Calculated properties

- AuCoFe3Ti (space group R3m): MACE-MPA-0 (machine-learned potential) bulk modulus B0 167 GPa
- Cd3Ga3Sb3Se2S (space group Cm): GGA-PBEsol (remark: doubtful: it relaxed to a cell whose proportions differ from the given one's by over 8%) bulk modulus B0 53 GPa
- AlIrV6 (space group Pm-3): GGA-PBEsol bulk modulus B0 216 GPa
- TaMgN2 (space group R-3m): GGA-PBEsol bulk modulus B0 231 GPa
- PbMgSeS (space group P1): GGA-PBEsol (remark: doubtful: it relaxed to a cell whose proportions differ from the given one's by over 8%) bulk modulus B0 26 GPa
- Sn2Cd2S3Se (space group R3m): r²SCAN bulk modulus B0 67 GPa
- MgGaZnTa (space group I-4m2): MACE-MPA-0 (machine-learned potential) bulk modulus B0 111 GPa
- Ni3Eu (space group R-3m): GGA-PBEsol bulk modulus B0 88 GPa
- Ga3AlAs2Bi2 (space group Pmm2): PET-OMat-S (machine-learned potential) bulk modulus B0 45 GPa
- Hg4SSe2Te (space group Cmmm): GGA-PBEsol bulk modulus B0 71 GPa
- Al3Ga2In2As7 (space group R3m): GGA-PBEsol bulk modulus B0 66 GPa
- Bi4Mg2SrBa2 (space group C2/m): PET-OMAD-S (machine-learned potential) bulk modulus B0 27 GPa